Calculated properties

clean amorphous InGaZnO4 surface, surface In atom (bonded to 4 O, and to F of the adsorbate; 1.2 Å below the adsorbate-free surface's top heavy atom) beside reacted ClF3 (split into ClF2 (on In and O) and F (on Zn)), adsorbed at an areal density of 0.86/nm² | PBEsol ΔSCF on r²SCAN+rVV10 geometries (remark: its lab check passed, but had no case like this; one small patch, and a learned potential made the glass; other products may be lower) | In 3d5/2 chemical shift referenced to the substrate's own In 3d5/2 line 0.75 eV
the aqueous cleavage of the Ta-O bond of TaO(OH)2-OTaO(OH)2 (a cluster model of Ta2O5) by acid hydrolysis with H3O⁺, 1 further explicit water, etchant at 1 mol/L, hydrolysis | ωB97M-V/SMD//B3LYP-D4 (remark: this method missed its lab check; rough, as its top isn't a saddle; the metal has fewer neighbors than in many solids, so may react far more easily than its film; the metal may hold too few waters; with so few waters the separated reactants lie too high, so the etchant seems too reactive; ωB97M-V's barriers on metals are below measured ones; forms with a further bridge, which can be much lower, were left out) | gas-phase electronic term ΔE‡_gas of the Gibbs energy of activation at 25 °C 131.0 kJ/mol | implicit-solvent correction to the activation free energy at 25 °C -83.1 kJ/mol | ΔZPE‡ at 25 °C 5.4 kJ/mol | thermal enthalpy part of the Gibbs energy barrier at 25 °C -3.5 kJ/mol | −TΔS‡ at 25 °C 8.4 kJ/mol
(2×1)-reconstructed Si(100) carrying one H on every dimer atom, etch step (*Si)SiI3 + I(g) → *Si• + SiI4(g) (I• breaking the last Si-Si back bond; once the site has reacted with 2 HI), surface unit cell of 1.18 nm² | HSE06-D3(BJ)//r²SCAN+rVV10 with a ωB97M-V cluster correction (remark: not checked against measurements; its electronic state is in doubt; other bonds change too) | energy change on desorption of the gaseous product 0.69 eV
amorphous Ga2O3, O atom (of a hydroxyl; neighbours Ga at 1.96 Å (which has 4 O), Ga at 2.15 Å (6 O), Ga at 2.25 Å (5 O); H at 0.979 Å; 0.98 Å from the defect) at interstitial H (charge +1; as a hydroxyl; nearest metals Ga at 2.5 Å, Ga at 2.7 Å, Ga at 2.8 Å, Ga at 2.8 Å and Ga at 2.8 Å), spectrum broadened by 1 eV, photon energies calibrated using the experimental ZnO peak | LAK with a full core hole on r²SCAN geometries (remark: not checked against measurements; a learned potential made the glass) | cross section at the 1st of 3 maxima in the O K-edge NEXAFS spectrum 1.90 Mb | O K-edge XAS intensity at the top of peak 2 of 3 (as a cross section) 0.89 Mb | O K-edge XANES intensity at the top of peak 3 of 3 (as a cross section) 0.42 Mb